Calculated properties

CaSrN (R3m) / r2SCAN+rVV10 / number of 2p electrons per nitrogen atom in filled states 4.9 / barycentre of the filled part of the N 2p band referenced to the Fermi energy -1.96 eV